Calculated properties

formula  symmetry  case  method  remark  result
single-silanol-terminated (101) surface of α-cristobalite SiO₂ with a hydroxyl density of 4.9 nm⁻²  -  etch step (*O)3SiF + CF2(g) → (*O)2SiF-CF2-*O (CF2 inserting into the Si-O back bond), periodic slab with a lateral area of 1.63 nm²  transition-state theory on r2SCAN+rVV10  this method missed its lab check on barriers  log10 of the rate of crossing the barrier in s⁻¹ (from the gas at 1 Torr, per free site, 25 °C) -5.2; log10 of the rate of crossing the barrier in s⁻¹ (from the gas at 1 Torr, per free site, 250 °C) -2.6; log10 of the rate of crossing the barrier in s⁻¹ (from the gas at 1 Torr, per free site, 600 °C) -1.1; log10 of the rate constant of crossing the barrier in s⁻¹ (from the adsorbed state, 25 °C) -0.8; log10 of the rate constant of crossing the barrier in s⁻¹ (from the adsorbed state, 250 °C) 4.3; log10 of the rate constant of crossing the barrier in s⁻¹ (from the adsorbed state, 600 °C) 7.0
reaction of adsorbed cyclo[CCCH₂CH₂CCCH₂CH] with adsorbed O to adsorbed cyclo[CCCH₂CHCCCHCH₂] and OH on Rh(211)  -  -  rev-vdW-DF2  -  C-H distance in the transition state (breaking bond) 1.50 Å; H-O distance in the transition state (forming bond) 1.20 Å; magnitude of the transition state's imaginary frequency (rigid slab) 1578 cm-1; net Bader charge on the adsorbate in the transition state -1.19 e; zero-point correction to the forward barrier -0.19 eV
a perfect crystal of fcc Cu  -  pulled normal to (310) at 0 K with the lateral lattice held and no shear, in its smallest cell, which allows no slip, tension positive  RPBE  -  normal stress (at 0% strain) -0.2 GPa; normal stress (at 3% strain) 4.5 GPa; normal stress (at 6% strain) 8.2 GPa; normal stress (at 9% strain) 11.0 GPa; normal stress (at 12% strain) 13.1 GPa; normal stress (at 15% strain) 14.7 GPa
second transition state in the aqueous cleavage of the Si-Si bond of SiH2(OH)-Si(SiH3)(GeH3)2 (a cluster model of SiGe) by F⁻  -  3 further explicit waters, etchant at 1 mol/L, associative path; at this point: Si-Si breaks  ωB97M-V/SMD//B3LYP-D4  -  Si-Si Wiberg bond order (bond to the leaving group) 0.55; intrinsic atomic orbital charge on the central Si 1.18 e; intrinsic atomic orbital charge on the leaving Si -0.24 e
Al3Ta  I4/mmm  (001) surface, outer planes as cut: Al2/AlTa/Al2/AlTa at depths of 0.0/2.1/4.3/6.4 Å, axes: 3.8 × 3.8 × 8.6 Å  optB88-vdW//rev-vdW-DF2  not checked against measurements  surface energy (at mid-range chemical potentials) 1.7 J/m2
subsurface H interstitial in Pd(100)  -  1.6 H nm⁻², minimum-energy site for 2.15 Å ≤ depth ≤ 4.3 Å  rev-vdW-DF2  -  largest displacement of a host atom 0.06 Å; strain energy of the host lattice 0.04 eV
gas-phase reaction e + GeCl₃(O₂CH) → GeCl₃ + O₂CH⁺ + 2e with rearrangement of the cation  -  -  B2GP-PLYP-D3(BJ)//ωB97X-D3(BJ)  not checked against measurements  thermochemical threshold energy at 0 K 11.35 eV
3C-SiC  -  substitutional H on the C site, defects of charge +3 at 1 × 10²⁰ cm⁻³, no scattering by free electrons or holes  HSE06 (partly with r2SCAN force constants) + T-matrix and Boltzmann transport  the same calculation in r2SCAN missed its lab check on dopants that give free carriers; the defect's scattering is probably a little low; from a small supercell, whose images affect the defect strongly; rough, as an atom is too loosely held to be harmonic  mean phonon-defect scattering rate (2 THz) 1.6 ns⁻¹; mean phonon-defect scattering rate (3 THz) 14 ns⁻¹; mean phonon-defect scattering rate (4 THz) 150 ns⁻¹; mean phonon-defect scattering rate (6 THz) 220 ns⁻¹; mean phonon-defect scattering rate (8 THz) 100 ns⁻¹; mean phonon-defect scattering rate (12 THz) 100 ns⁻¹
iodine on the nitrogen site in freestanding monolayer h-BN  -  -  r2SCAN+rVV10  such values missed their lab check  transition level above valence band (+2/+1) -1.10 eV; transition level relative to the vacuum level (+2/+1) -7.14 eV; transition level above valence band (+1/0) -0.14 eV; transition level relative to the vacuum level (+1/0) -6.18 eV; transition level above valence band (0/-1) 4.61 eV; transition level relative to the vacuum level (0/-1) -1.43 eV
LiNbO3  R3c  LiNbO3-type structure, in uniaxial strain normal to (10-10), lateral lattice held  DFT (r2SCAN)  -  strain energy (at 1.2% tensile strain) 0.8 meV/atom; strain energy (at 3% tensile strain) 5.1 meV/atom; strain energy (at 6% tensile strain) 19.2 meV/atom; strain energy (at 7.5% tensile strain) 28.6 meV/atom; strain energy (at 8.2% tensile strain) 33.2 meV/atom
elementary step SiH₃SiH₂SiH₂* → SiH₂SiH₂* + SiH₃* on Ni-terminated δ-phase Ni₂Si(100) (b < a < c setting)  -  -  harmonic transition-state theory on RPBE//rev-vdW-DF2  an adsorbate has partly split; an earlier saddle may be higher  log10 of the forward rate constant in s⁻¹ (200 °C) 9.8; log10 of the forward rate constant in s⁻¹ (300 °C) 10.3; log10 of the forward rate constant in s⁻¹ (400 °C) 10.6
gas-phase dissociative electron attachment e⁻ + ScCl2(OiPr) → ScCl2⁻ + OiPr  -  -  PBE0-D3(BJ)//ωB97X-D3(BJ)  not checked against measurements  thermochemical threshold energy at 0 K 3.58 eV